## Sr3Co2O5Br2 in Cmce
HSE06+D3 results
magnetic moment: 0.00 μB per atom

## LaVS4 in P-1
r2SCAN+rVV10 results
magnetic moment: 0.00 μB per atom

## Al2VO4 in Imma
r2SCAN+U results
magnetic moment: 0.00 μB per atom

## Al4Ge3 in C222_1
r²SCAN results
magnetic moment: 0.00 μB per atom

## TlFeO(CO3) in Pnma
r2SCAN+U results
magnetic moment: 0.00 μB per atom

## Cu2ZrGeO6 in I4/mmm
r²SCAN results
magnetic moment: 0.01 μB per atom

## LaY2Bi2SeF in P6_3/mmc
r²SCAN results
magnetic moment: 0.00 μB per atom

## Hg3ZnTe4 in I-42m
r2SCAN+rVV10 results
magnetic moment: 0.00 μB per atom